Computed values

| crystal | space group | system | theory | formation energy from the elements [eV/atom] | expt. |
|---|---|---|---|---|---|
| HgCuKS2 | I-4m2 | - | DFT-r2SCAN | -0.5 | - |
| VAlO3 | R-3 | - | DFT-r2SCAN | -3.0 | - |
| V2O4H | Pm | - | r2SCAN+U+rVV10 | -2.2 | - |
| Mn8Na3As3Te5 | Pmm2 | - | r2SCAN+rVV10 | -0.6 | - |
| Ta2SnLiS4 | R-3m | - | r2SCAN+rVV10 | -1.2 | - |
| Na2ZrSe3 | C2/m | - | DFT-r2SCAN | -1.5 | - |
| CuLi5S3 | Pm | - | DFT-r2SCAN | -1.2 | - |
| Mo2Nb2O11 | C2/m | - | DFT-r2SCAN | -2.4 | - |
| W2MnB2 | Cmmm | - | DFT-r2SCAN | -0.4 | - |
| Sn5Ni2KAs3 | R3m | - | DFT-r2SCAN | -0.2 | - |
| TaHfSi3Cl | Cmcm | - | r2SCAN+rVV10 | -0.6 | - |
| bismuth orthovanadate | P21/m | no spin | DFT-PBE | -1.9 | - |
| PbInTi8 | P4/m | - | DFT-r2SCAN | -0.1 | - |
| FeVO4 | P3121 | - | DFT-r2SCAN | -2.1 | FeVO4 (P-1): formation enthalpy -2.0072 eV/atom (298 K) |
| MnNa2S2 | Ibam | - | DFT-r2SCAN | -1.3 | - |
| Ta2SrNa2O7 | I4mm | - | DFT-r2SCAN | -2.9 | - |
| CoAlSi | Pnma | - | DFT-PBEsol | -0.5 | - |
| Cs2GeRnF6 | I4/mmm | - | r2SCAN+rVV10 | -2.7 | - |
| CrFeO3 | R3c | - | DFT-HSE06 | -2.0 | - |
| sodium niobium oxide | R32 | - | DFT-r2SCAN | -2.6 | NaNbO3 (Pbcm): formation enthalpy -1315.9 kJ/mol (298 K) |
| HgGdRbS3 | Cmcm | - | DFT-r2SCAN | -1.5 | - |
| Fe2F5 | C2/c | - | r2SCAN+U+rVV10 | -2.6 | - |
| La2PoI4 | C2/m | - | DFT-r2SCAN | -1.7 | - |
| Se3S3Cl6 | R3 | - | r2SCAN+D4 | 0.0 | - |
| cristobalite-like GeSe2 | I-42d | - | HSEsol | -0.3 | GeSe2 (phase not stated): formation enthalpy -93.2 kJ/mol (single crystal, 298.15 K, mean of two discrepant calorimetric methods, uncertainty 12 kJ/mol, fluorine combustion) |
| Co3Ta | R-3m | - | DFT-r2SCAN | -0.1 | - |
| ZrLaF7 | Cmcm | - | PBE0 | -4.1 | - |
| Sr2InTaO6 | R-3 | - | r2SCANh | -3.0 | - |
| Cs3Sb2I6Cl3 | P-3m1 | - | HSEsol | -1.2 | - |
| GeAsTe | P-3m1 | - | r2SCAN+D4 | 0.0 | - |
| Ga4BaTe5 | C2/m | - | r2SCAN+rVV10 | -0.7 | - |
| Pt2Li5H12 | C2 | - | DFT-r2SCAN | -0.4 | - |